Simulation summary

[hybrid DFT (HSE06)] trigonal Na2BaMgP2O8 (P-3), antimony-for-phosphorus substitution, 12.5% Sb: a-axis lattice constant = 5.355 Å, c-axis length = 7.053 Å, doped-site bond distance d_avg, averaged over the 4 nearest neighbours = 1.849 Å, change in cell volume per atom = 2.574 %